Computed values

Within PBEsol, Zr3Bi [P6_3/mmc] is found to have an atomic volume of 22.2 Å³ per atom.

Within PBE+U, Cs5KFe2O5 [Cm] is found to have an atomic volume of 26.2 Å³ per atom.

Ba2ZrTiO6 [Pmm2] (at p = 3 GPa) was studied in PET-OMAD-S (machine-learned potential), where its atomic volume equals 13.5 Å³ per atom.

MgZnO2 [P3m1] (+1.6% biaxial strain in the (0001) plane) was studied in PET-OMat-S+D3(BJ) (machine-learned potential), where its wavenumber of the lowest-lying optical phonon at the Brillouin zone centre (negative if imaginary) equals 134.6 cm⁻¹.

ZrNb5N6 [Cmmm] was studied in PBE, where its atomic volume equals 10.9 Å³ per atom.

Within LDA, BaSr2Hf3O9 [P4/mmm] (remark: doubtful: it includes the strain energy of another functional's geometry) is found to have a ΔHf of -3.68 eV per atom.

Zr4Co4Sb3As [P-43m] was studied in PET-OMat-S (machine-learned potential), where its bulk modulus B0 equals 134 GPa.

Within PBE, an isolated sheet of Sb2Se2Te (remark: doubtful) is found to have an EA of 4.33 eV.

Within PBEsol, RuCo2Cu [Imm2] (-1.5% uniaxial deformation along [010]) is found to have a magnetic moment of 0.72 μB per atom.

ScZnInO4 [R3m] was studied in r2SCAN, where its atomic volume equals 12.7 Å³ per atom.

CdMn2O4 [Fddd] was studied in revTPSS, where its theoretical direct gap Eg,dir equals 1.067 eV.

ordered Ta0.125Nb0.875N [Fmm2] was studied in PET-MAD-S 1.6 (machine-learned potential), where its bulk modulus B0 equals 264 GPa.

ordered Si0.25Ge0.75 [P3m1] (under biaxial strain of +1% in the (0001) plane) was studied in GFN1-xTB (tight binding), where its atomic volume equals 24.1 Å³ per atom.

Within PBEsol, YMnAl [P4/nmm] is found to have a ΔHf of -0.16 eV per atom.

AlGaB2P4 [P-42m] was studied in LDA, where its atomic volume equals 15.3 Å³ per atom.

Within HSE06, an isolated sheet of MoO3 (ε_biax = -1.6% in plane) is found to have an ionization energy of 9.46 eV.

A sheet of WS2 was studied in rSCAN, where its electron work function equals 5.96 eV.

Within r2SCAN+rVV10+SOC, B1 PbSe (starting from the halite prototype) is found to have a ΔE relative to Cmcm of -25.17 meV per atom.

Within LDA, ordered In0.25Ga0.75Se [P3m1] is found to have an effective mass of electrons of 0.07 m_0.

wurtzite AlSb [P6_3mc] (+1% biaxial (11-20) strain at constant perpendicular cell length) was studied in GW (G0W0 from PBEsol), where its theoretical direct gap Eg,dir equals 1.441 eV. In experiments on unstrained AlSb (F-43m), the smallest direct gap is 2.22 eV (300 K).

RuNiSi [F-43m] was studied in PET-OMat-S (machine-learned potential), where its C11 equals 194.0 GPa, its C12 equals 181.7 GPa and its C44 equals -3.76 GPa.

Within PBE, Ruddlesden–Popper Li2SrNb2O7 [Cmcm] (under biaxial strain of -1.5% in the (001) plane) is found to have a distance from O to its farthest first-shell neighbor of 2.157 angstrom and an out-of-plane strain ε⊥ for the (001) orientation of 1.011 %.

Within PBE+D3(BJ), Cu9InSnSb [P4mm] is found to have a DOS near EF (about ±0.4 eV) of 0.300 states/eV per atom.

Within LDA, Mg2CdHg2Te5 [I-4m2] (+3% biaxial strain in the (110) plane) is found to have an atomic volume of 33.6 Å³ per atom.